Computed values

Calculations on the O atom (of those within 4 Å) whose 1s level changes most at an O vacancy (charge 0) in amorphous multicomponent oxide with In, Ga and Zn cations in a mole ratio of 5:1:6 with HSE06 on r²SCAN geometries (remark: such values missed their lab check; a learned potential made the glass; some sites may ionize in a larger cell; some sites include a lasting rearrangement of the glass) yield a mean absolute nuclear quadrupole coupling constant C_Q of oxygen-17 across 26 sites of 3.09 MHz, a lowest absolute value of C_Q(¹⁷O) across 26 sites of 0.73 MHz, a maximum magnitude of the ¹⁷O quadrupolar coupling constant C_Q over 26 sites of 6.37 MHz, a 1σ width of the distribution of oxygen-17 quadrupolar coupling (C_Q) magnitudes over 26 sites of 1.39 MHz, a mean abs(C_Q) of ¹⁷O bonded to 1 Ga and 3 Zn (3 sites) of 2.09 MHz and a size of the quadrupole coupling C_Q of ¹⁷O, mean over the 3 sites where it's bonded to 2 In, 1 Ga and 1 Zn of 2.48 MHz.
With DFT (r2SCAN), we obtain for a hydroxyl's O at interstitial H (charge -1; with two electrons trapped on metals) in amorphous multicomponent oxide with In, Ga and Zn cations in a mole ratio of 1:2:1 (remark: such values missed their lab check; a learned potential made the glass; some sites may ionize in a larger cell; most sites include a lasting rearrangement of the glass; most sites are probably less stable than at charge +1) a mean absolute nuclear quadrupole coupling constant C_Q of oxygen-17 across 33 sites of 5.86 MHz, a lowest absolute value of C_Q(¹⁷O) across 33 sites of 3.66 MHz, a maximum magnitude of the ¹⁷O quadrupolar coupling constant C_Q over 33 sites of 8.15 MHz, a 1σ width of the distribution of oxygen-17 quadrupolar coupling (C_Q) magnitudes over 33 sites of 1.07 MHz, a mean ¹⁷O abs(C_Q), 4 sites bonded to 2 Ga of 7.15 MHz and a mean abs(C_Q) of ¹⁷O bonded to 1 Ga and 1 Zn (5 sites) of 6.51 MHz.
Calculations on the O atom (of those within 4 Å) whose 1s level changes most at an O vacancy holding two H (charge 0) in amorphous Ga2O3 with HSE06 on r²SCAN geometries (remark: such values missed their lab check; a learned potential made the glass) yield a mean absolute nuclear quadrupole coupling constant C_Q of oxygen-17 across 8 sites of 5.86 MHz, a lowest absolute value of C_Q(¹⁷O) across 8 sites of 4.70 MHz, a maximum magnitude of the ¹⁷O quadrupolar coupling constant C_Q over 8 sites of 6.78 MHz and a 1σ width of the distribution of oxygen-17 quadrupolar coupling (C_Q) magnitudes over 8 sites of 0.69 MHz.
With LAK on r²SCAN geometries, we obtain for a hydroxyl's O at interstitial H (charge -1; with two electrons trapped on metals) in In-Zn-O in the amorphous phase (In:Zn at. ratio 2:1) (remark: such values missed their lab check; a learned potential made the glass; most sites may ionize in a larger cell; some sites aren't minima in HSE06; most sites include a lasting rearrangement of the glass; most sites are probably less stable than at charge +1) a mean absolute nuclear quadrupole coupling constant C_Q of oxygen-17 across 33 sites of 5.73 MHz, a lowest absolute value of C_Q(¹⁷O) across 33 sites of 4.37 MHz, a maximum magnitude of the ¹⁷O quadrupolar coupling constant C_Q over 33 sites of 7.92 MHz, a 1σ width of the distribution of oxygen-17 quadrupolar coupling (C_Q) magnitudes over 33 sites of 0.80 MHz, a mean ¹⁷O abs(C_Q), 6 sites bonded to 2 In of 5.87 MHz and a mean abs(C_Q) of ¹⁷O bonded to 2 In and 1 Zn (7 sites) of 5.62 MHz.
Calculations on the O atom (of those within 4 Å) whose 1s level changes most at an O vacancy (charge +2) in amorphous multicomponent oxide with In, Ga and Zn cations in a mole ratio of 3:2:1 with LAK on r²SCAN geometries (remark: such values missed their lab check; a learned potential made the glass; some sites aren't minima in HSE06; some sites include a lasting rearrangement of the glass) yield a mean ¹⁷O abs(C_Q), 3 sites bonded to 3 In of 4.51 MHz, a mean abs(C_Q) of ¹⁷O bonded to 3 In and 1 Ga (4 sites) of 2.58 MHz, a mean ¹⁷O abs(C_Q), 3 sites bonded to 4 In of 3.06 MHz, a mean abs(C_Q) of ¹⁷O bonded to 1 In and 2 Ga (3 sites) of 5.70 MHz, a size of the quadrupole coupling C_Q of ¹⁷O, mean over the 5 sites where it's bonded to 1 In, 1 Ga and 1 Zn of 4.35 MHz and a size of the quadrupole coupling C_Q of ¹⁷O, mean over the 3 sites where it's bonded to 1 In, 1 Ga and 2 Zn of 3.26 MHz.
Calculations on the O atom (of those within 4 Å) whose 1s level changes most at an O vacancy (charge +2) in amorphous multicomponent oxide with In, Ga and Zn cations in a mole ratio of 3:1:2 with HSE06 on r²SCAN geometries (remark: such values missed their lab check; a learned potential made the glass; some sites aren't minima in HSE06; some sites include a lasting rearrangement of the glass) yield a mean absolute nuclear quadrupole coupling constant C_Q of oxygen-17 across 29 sites of 3.66 MHz, a lowest absolute value of C_Q(¹⁷O) across 29 sites of 1.17 MHz, a maximum magnitude of the ¹⁷O quadrupolar coupling constant C_Q over 29 sites of 6.38 MHz, a 1σ width of the distribution of oxygen-17 quadrupolar coupling (C_Q) magnitudes over 29 sites of 1.29 MHz, a size of the quadrupole coupling C_Q of ¹⁷O, mean over the 6 sites where it's bonded to 2 In, 1 Ga and 1 Zn of 3.43 MHz and a mean abs(C_Q) of ¹⁷O bonded to 2 In and 2 Zn (5 sites) of 2.47 MHz.
Calculations on the O atom (of those within 4 Å) whose 1s level changes most at an O vacancy holding one H (charge +1) in amorphous multicomponent oxide with In, Ga and Zn cations in a mole ratio of 4:1:1 with LAK on r²SCAN geometries (remark: such values missed their lab check; a learned potential made the glass; some sites include a lasting rearrangement of the glass) yield a mean absolute nuclear quadrupole coupling constant C_Q of oxygen-17 across 21 sites of 3.25 MHz, a lowest absolute value of C_Q(¹⁷O) across 21 sites of 0.72 MHz, a maximum magnitude of the ¹⁷O quadrupolar coupling constant C_Q over 21 sites of 5.55 MHz, a 1σ width of the distribution of oxygen-17 quadrupolar coupling (C_Q) magnitudes over 21 sites of 1.38 MHz, a mean abs(C_Q) of ¹⁷O bonded to 2 In and 1 Ga (4 sites) of 4.57 MHz and a mean ¹⁷O abs(C_Q), 3 sites bonded to 3 In of 3.86 MHz.
Calculations on the O atom (of those within 4 Å) whose 1s level changes most at interstitial H (charge -1) in a-InGaZnO4 (low density, 5.53 g/cc) with HSE06 on r²SCAN geometries (remark: such values missed their lab check; a learned potential made the glass; some sites include a lasting rearrangement of the glass; most sites probably have a lower form) yield a mean absolute nuclear quadrupole coupling constant C_Q of oxygen-17 across 32 sites of 3.83 MHz, a lowest absolute value of C_Q(¹⁷O) across 32 sites of 0.61 MHz, a maximum magnitude of the ¹⁷O quadrupolar coupling constant C_Q over 32 sites of 6.62 MHz and a 1σ width of the distribution of oxygen-17 quadrupolar coupling (C_Q) magnitudes over 32 sites of 1.47 MHz.
With DFT (r2SCAN), we obtain for the O atom (of those within 4 Å) whose 1s level changes most at an O vacancy holding one H (charge +1) in In-Zn-O in the amorphous phase (In:Zn at. ratio 1:2) (remark: such values missed their lab check; a learned potential made the glass; some sites include a lasting rearrangement of the glass) a mean abs(C_Q) of ¹⁷O bonded to 1 In and 3 Zn (5 sites) of 2.49 MHz.
Calculations on a hydroxyl's O at an O vacancy holding two H (charge +2) in amorphous multicomponent oxide with In, Ga and Zn cations in a mole ratio of 1:4:1 with DFT (r2SCAN) (remark: such values missed their lab check; a learned potential made the glass; some sites aren't minima in HSE06; some sites include a lasting rearrangement of the glass) yield a mean absolute nuclear quadrupole coupling constant C_Q of oxygen-17 across 9 sites of 5.34 MHz, a lowest absolute value of C_Q(¹⁷O) across 9 sites of 3.94 MHz, a maximum magnitude of the ¹⁷O quadrupolar coupling constant C_Q over 9 sites of 7.05 MHz and a 1σ width of the distribution of oxygen-17 quadrupolar coupling (C_Q) magnitudes over 9 sites of 1.06 MHz.
Calculations on the O atom (of those within 4 Å) whose 1s level changes most at an O vacancy (charge +2) in In-Zn-O in the amorphous phase (In:Zn at. ratio 1:5) with LAK on r²SCAN geometries (remark: such values missed their lab check; a learned potential made the glass; some sites aren't minima in HSE06; some sites include a lasting rearrangement of the glass) yield a mean ¹⁷O abs(C_Q), 9 sites bonded to 4 Zn of 1.99 MHz.
Calculations on the O atom (of those within 4 Å) whose 1s level changes most at an O vacancy (charge 0) in Ga-Zn-O in the amorphous phase (Ga:Zn at. ratio 1:2) with DFT (r2SCAN) (remark: such values missed their lab check; a learned potential made the glass; some sites include a lasting rearrangement of the glass) yield a mean abs(C_Q) of ¹⁷O bonded to 1 Ga and 3 Zn (5 sites) of 3.37 MHz and a mean ¹⁷O abs(C_Q), 8 sites bonded to 4 Zn of 2.43 MHz.